First-principles data

With PET-OMAD-S (machine-learned potential), we obtain for orthorhombic Sc₂Te₃ (scandium sesquitelluride) [Immm] (remark: without LO-TO splitting) a highest-frequency Γ mode without LO–TO splitting of 235 cm-1.
Calculations on monoclinic ordered Sc₀.₅Al₀.₅BN₂ [Pm] with LDA yield an average volume per atom of 8.5 Å³ per atom.
Calculations on tetragonal ordered CdS₀.₅Se₀.₅ [P-4m2] with rSCAN yield an average volume per atom of 27.1 Å³ per atom.
With rVV10, we obtain for trigonal Ge1 S2 Se4 Sn2 [P3m1] a Voigt–Reuss–Hill shear modulus of 14.90 GPa, a Young's modulus E in the Hill approximation of 39.19 GPa, a c11 of 91.65 GPa, a c12 of 34.27 GPa, a c13 of 22.96 GPa and a c33 of 30.16 GPa.
With HSE06, we obtain for rhombohedral F6 Ni1 W1 [R-3] a computed lowest direct bandgap of 2.136 eV and a largest atomic spin magnetic moment of 1.792 μ_B.
With r2SCAN+SOC, we obtain for rhombohedral Al5 Ti1 [R-3c] (remark: doubtful: it includes the strain energy of another functional's geometry) a formation enthalpy of -0.22 eV atom⁻¹.
With r²SCAN, we obtain for rhombohedral ordered In₀.₂₅Ga₀.₇₅P₀.₂₅As₀.₇₅ [R3m] (under uniaxial strain of +3% in the [1-100] direction, other dimensions fixed) a computed lowest direct bandgap of 0.240 eV.
With SCAN, we obtain for CuHfSn [P63mc] a computed VBM–CBM gap of 0.00 eV.
With r²SCAN, we obtain for orthorhombic Ag1 Au1 Ba2 Lu2 Se2 Te4 [Amm2] (remark: doubtful: it includes the strain energy of another functional's geometry) a formation enthalpy of -1.49 eV atom⁻¹.
Calculations on tetragonal ordered BeGe₀.₅Si₀.₅P₂ [I-4] with LAK yield a computed VBM–CBM gap of 1.44 eV.
Calculations on cubic ordered V₃Ge₀.₅Si₀.₅ [Pm-3] with HSE06 (remark: doubtful: it includes the strain energy of another functional's geometry) yield a formation enthalpy of -0.49 eV atom⁻¹.
Calculations on monoclinic S4 Sn1 Te1 [C2/m] with LDA yield an average volume per atom of 22.3 Å³ per atom.
Calculations on Cu2ZnZrSe4 [I-42m] (+4.5% shear strain between [001] and [100]) with LDA yield an energy relative to the unstrained structure of 1.642 meV/atom and a shear stress τ of 0.572 GPa.
Calculations on trigonal Pt1 Se6 Sn1 Ti1 [P312] with r²SCAN yield a computed lowest direct bandgap of 0.543 eV.
With r²SCAN, we obtain for CaInO2Br [C2/m] a conduction-band effective mass of 0.37 m_0.
Calculations on RbScS2O8 [P-3m1] with r2SCAN+D3(BJ)-ATM (remark: without LO-TO splitting) yield a highest-frequency Γ mode without LO–TO splitting of 1303 cm-1.